optB88-vdW gives the Al<sub>Ge</sub> defect in orthorhombic GeSi<sub>2</sub>N<sub>4</sub> [Imma, #74] (substituted fraction x = 1/4) (remark: doubtful: it includes the strain energy of another functional's geometry) a substitution energy of -2.32 eV.
SevenNet-l3i5 (machine-learned potential) predicts that the N<sub>O</sub> defect (site 3 of 5) in monoclinic titanium dioxide (TiO<sub>2</sub>) [C2, #5] (substituted fraction x = 1/16) has a substitution energy of 4.67 eV.
PBE gives the Sn<sub>Sb</sub> defect in rhombohedral antimony (substituted fraction x = 1/32) a substitution energy of 0.00 eV.
r²SCAN+rVV10 predicts that Sc substituting for Hf in Ba2HfZrO6 [P4/mmm] (1 in 4) (remark: doubtful: it includes the strain energy of another functional's geometry) has a substitution energy of 2.99 eV.
r²SCAN gives Pb substituting for Na in rock-salt NaBr [Fm-3m] (1 in 16) (remark: doubtful: it includes the strain energy of another functional's geometry) a substitution energy of 4.27 eV.
PET-OMAD-S (machine-learned potential) gives the Ga<sub>Zn</sub> defect in zinc-blende ZnO (substituted fraction x = 1/16) a substitution energy of -0.46 eV.
PET-OMAD-S (machine-learned potential) gives the P<sub>Si</sub> defect (site 2 of 3) in orthorhombic ordered Ge<sub>0.25</sub>Si<sub>0.75</sub> [Pmm2, #25] (biaxial ε<sub>∥</sub> = +1% in (100) ({110} in cubic indices), 1/24 substitution) a substitution energy of 0.15 eV.
r²SCAN+rVV10 predicts that the Zr<sub>Ti</sub> defect in rhombohedral TiSiC<sub>2</sub> [R3m, #160] ((0001) biaxial strain ε<sub>∥</sub> = -1% (ordered-cell indexing), 1 of 16 sublattice sites) has a substitution energy of 0.68 eV.
PBE predicts that the Al<sub>Si</sub> defect (next to 1 Pd, 3 Pt and 5 Ti) in orthorhombic Ti<sub>2</sub>PtPdSi<sub>2</sub> (titanium platinum palladium silicide) [Pmn2<sub>1</sub>, #31] (substituted fraction x = 1/8) has a substitution energy of 0.70 eV.
PBE predicts that the Sb<sub>Te</sub> defect in a sheet of molybdenum ditelluride (MoTe<sub>2</sub>) (substituted fraction x = 1/24) (remark: doubtful: it includes the strain energy of another functional's geometry) has a substitution energy of 1.25 eV.
LDA predicts that the Cr<sub>Mo</sub> defect (site 1 of 2) in trigonal ordered W<sub>0.5</sub>Mo<sub>0.5</sub>S<sub>0.75</sub>Se<sub>1.25</sub> [P3m1, #156] (substituted fraction x = 1/6) (remark: doubtful: it includes the strain energy of another functional's geometry) has a substitution energy of 0.83 eV.
PBE gives the S<sub>Sb</sub> defect in monoclinic Na<sub>9</sub>Sb<sub>2</sub>P [C2/m, #12] (substituted fraction x = 1/4) (remark: doubtful: it includes the strain energy of another functional's geometry) a substitution energy of -0.31 eV.